Simulation summary

| Crystal | Space group | Method | Remark | Reciprocal of the direction-averaged inverse hole effective mass [mₑ] |
|---|---|---|---|---|
| Cu4Hg2SiGeS8 | Amm2 | DFT (PBEsol) | doubtful: the gap is so narrow that the bands may be inverted | 0.194 |
| Bi3LaMo4N12 | C2 | vdW-DF3-opt2 | - | 1.040 |